Simulation summary

| Crystal | Case | Functional | Shortest I–Ge bond length, q = -1 [Å] | off-centre displacement of the I atom at charge -1 [Å] |
|---|---|---|---|---|
| germanium | substitutional I impurity | DD-RSH-CAM | 2.71 | 1.06 |